DFT results

r²SCAN predicts that Cu<sub>3</sub>Se<sub>2</sub> [P-42<sub>1</sub>m] has an average QTAIM charge of Cu of 0.41 e and an average QTAIM charge of Se of -0.62 e.
r²SCAN predicts that Zr3NbBi [C2/m] has an optical dielectric constant (real part, 633 nm) of 2.7 and an imaginary dielectric function ε<sub>2</sub>(633 nm) of 25.